Simulation summary

Pb3GeSn8S8Te2Se2 [Cm] by DFT (r2SCAN) → mean nearest-neighbour (NN) distance of lead for a coordination number of 6 3.071 Å, mean nearest-neighbour (NN) distance of germanium for a coordination number of 6 2.944 Å
monoclinic Sn2PbCd2S5 [C2/m] by DFT (r2SCAN) → mean nearest-neighbour (NN) distance of lead for a coordination number of 6 2.938 Å, mean nearest-neighbour (NN) distance of tin for a coordination number of 6 2.901 Å
orthorhombic CaPbGeO4 [Fdd2] by DFT (PBEsol) → mean nearest-neighbour (NN) distance of lead for a coordination number of 6 2.562 Å
rhombohedral LiFeSnPbO6 [R3] by DFT (r2SCAN) → mean nearest-neighbour (NN) distance of lead for a coordination number of 6 2.323 Å, mean nearest-neighbour (NN) distance of tin for a coordination number of 6 2.080 Å
monoclinic La5PbSiO12 [C2] by DFT (PBEsol) → mean nearest-neighbour (NN) distance of lead for a coordination number of 6 2.179 Å, mean nearest-neighbour (NN) distance of silicon for a coordination number of 6 1.818 Å